First-principles data

Crystal & System & Method & Result \\
\hline
gaseous V(O)H⁺ & doublet, cation of: hydridooxovanadium & ωB97X-D3(BJ) & V–O interatomic distance 1.509 Å; V–H interatomic distance 1.591 Å; H–V–O angle 100 deg \\
gaseous VO(NH2) & name: amidooxovanadium & ωB97X-D3(BJ) & V–O interatomic distance 1.585 Å; V–N interatomic distance 1.933 Å; N–V–O angle 139 deg \\